First-principles data

With r²SCAN, we obtain for a neutral Ge-on-Cu antisite (4-fold site) in La2Cu3Ga4Ge (P-4m2) (40-atom cell) an average outward movement of the atoms coordinating the defect site of 0.090 Å and a maximum atomic displacement in the host lattice of 0.131 Å.

Calculations on a V_Nb (q = 0) center (site 5 of 6) in Nb6WC2N5 (P1, No. 1) (supercell size: 28 atoms) with r²SCAN yield an average outward movement of the atoms coordinating the defect site of 0.115 Å and a maximum atomic displacement in the host lattice of 0.207 Å.

Calculations on a V_Cu (q = 0) center in TiCuAl4 (I4/mmm, No. 139) (supercell size: 24 atoms) with r²SCAN yield an average outward movement of the atoms coordinating the defect site of -0.001 Å and a maximum atomic displacement in the host lattice of 0.012 Å.

With r²SCAN, we obtain for a V_As (q = 0) center (site 1 of 3) in InGaAsSb (Pmm2, No. 25) (supercell size: 24 atoms) an average outward movement of the atoms coordinating the defect site of -0.134 Å and a maximum atomic displacement in the host lattice of 0.977 Å.

Calculations on a V_Ti (q = 0) center in SrMg2Ti2O7 (Imm2, No. 44) (supercell size: 24 atoms) with r²SCAN yield an average outward movement of the atoms coordinating the defect site of 0.136 Å and a maximum atomic displacement in the host lattice of 0.230 Å.

Calculations on a neutral N-on-C antisite in Ti6CN (P-31c) (48-atom cell) with r²SCAN yield an average outward movement of the atoms coordinating the defect site of -0.028 Å and a maximum atomic displacement in the host lattice of 0.034 Å.

Calculations on a Ca_Rb (q = 0) center in RbCaCl3 (R3c, No. 161) (supercell size: 40 atoms) with r²SCAN yield an average outward movement of the atoms coordinating the defect site of -0.334 Å and a maximum atomic displacement in the host lattice of 0.509 Å.

Calculations on a Si_Au (q = 0) center (next to 3 Au) in Ba2Au3Si (Pmm2, No. 25) (supercell size: 24 atoms) with r²SCAN yield an average outward movement of the atoms coordinating the defect site of -0.303 Å and a maximum atomic displacement in the host lattice of 0.329 Å.